Calculated properties

Pb5CdS6 (P-3m1), (10-10) surface, 10.7 Å film by HSE06 hybrid DFT => computed smallest direct gap 1.426 eV
MgAl2O4 (Cmcm), C substituting for O (next to 3 Al), 2.5% C by r²SCAN+D3(BJ) => computed gap between filled and empty levels 1.557 eV